formula, system, functional, remark, result
rock salt MgO, "Nb_Mg center, lowest-energy configuration for each charge state", DFT-r2SCAN, the supercell may bias an open shell's anisotropy; not checked against measurements, "lowest principal value of the elastic dipole (positive if it expands the crystal) (charge +2, Fermi level at the valence band top) 7.6 eV; middle principal value of the elastic dipole (positive if it expands the crystal) (charge +2, Fermi level at the valence band top) 9.6 eV; highest principal value of the elastic dipole (positive if it expands the crystal) (charge +2, Fermi level at the valence band top) 9.6 eV"
diamond cubic Si, "As_Si-N_i associate, lowest-energy configuration for each charge state", DFT-r2SCAN, -, lowest principal value of the elastic dipole (positive if it expands the crystal) (charge 0) 2.1 eV; middle principal value of the elastic dipole (positive if it expands the crystal) (charge 0) 2.4 eV; highest principal value of the elastic dipole (positive if it expands the crystal) (charge 0) 14.4 eV